Calculated properties

| Compound | Symmetry | Method | Remark | Heat of formation [eV atom⁻¹] |
|---|---|---|---|---|
| B3N2P | Cm | DFT-LDA | doubtful: it includes the strain energy of another functional's geometry | -0.8 |